First-principles data

When near-interface O interstitial in the m-HfO2(001)/a-SiO2 stack (2.2 Å into the monoclinic HfO2 from interface 1, bonded to 2 Hf + 1 O at charge +2, bonded to 2 Hf + 1 Si at charge -2) is calculated with DFT-HSE06 (remark: one site in one model; its depth differs with its charge; this method missed its lab check), the isotropic O-17 hyperfine coupling of the atom with the most spin (charge state +1) is -50.4 MHz.